With DFT (PBEsol), we obtain for Ca3SiSe in Imma (-1% (001) biaxial strain) a hole mass (harmonic mean over directions) of 0.576 m_e, an energy relative to the unstrained cell of 0.797 meV/atom and a mean in-plane stress, positive in tension of -0.434 GPa.
With GLLB-SC, we obtain for CaKCO3F in P-6m2 (remark: doubtful) a hole mass (harmonic mean over directions) of 2.167 m_e.